Calculated properties

Mn substituting for Si at the coincidence interface of C54 TiSi2(001) with two sheets of graphene, most stable site, one solute atom per 0.59 nm², matched at 1:4 surface cells, rotated by 0.1°, graphene strained by -2.8% and -3.4%, with a the shortest axis and c the longest
functional: r²SCAN+rVV10
remark: an idealized interface, with no sites tried inside the graphene
distance between the manganese solute and its closest silicon neighbor: 2.39 angstrom
distance between the manganese solute and its closest titanium neighbor: 2.75 angstrom
atoms-in-molecules (AIM) charge of the Mn solute atom: 0.25 e
m_Hirshfeld of the Mn solute: 3.04 μ_B
site volume of the Mn solute from Voronoi tessellation: 16.5 Å^3